compound, symmetry, system, theory, remark, result
orthorhombic CsHSe, Ama2, -, PBEsol, -, K_0 11 GPa
tetragonal SnZn₂GeP₄, I4̄, -, PBEsol, -, enthalpy of formation -0.20 eV atom⁻¹
monoclinic SnZnBa, C2/m, -, PET-OMat-S (machine-learned potential), -, lowest optical phonon frequency at Γ (imaginary shown as negative) 48.41 cm⁻¹
Pt6SiGe3, C2/m, -, LDA, -, electronic density of states near the Fermi level (within about 0.2 eV) 0.382 states/eV per atom
orthorhombic RbCsS₂, Pmc2₁, -, HSE06, -, calculated direct band gap 2.936 eV
rhombohedral Ge₂S₃, R3̄, -2% axial strain in the [0001] direction, rVV10, -, lowest optical phonon frequency at Γ (imaginary shown as negative) 73.40 cm⁻¹
monoclinic Ni₂CuPt₃Nb₆, C2/m, under 10 GPa, PBEsol, -, calculated band gap 0.00 eV
monoclinic Zn₂LiNaI₆, Cm, -, PBEsol+D3, doubtful, directionally averaged hole effective mass (harmonic mean) 1.193 mₑ
monoclinic Ga₂In₂Te₅Se, Cm, -, rVV10, -, enthalpy of formation -0.27 eV atom⁻¹
hexagonal CuNiSrSi, P6₃mc, -, PET-OMat-S (machine-learned potential), -, enthalpy of formation -0.39 eV atom⁻¹
rhombohedral TaLaSr₂O₆, R3̄, -, HSE06, -, calculated band gap 5.16 eV
CaCdGe, P4/nmm, on the lattice of CaMgGe, HSE06, without LO-TO splitting, highest optical phonon frequency at Γ 190 cm⁻¹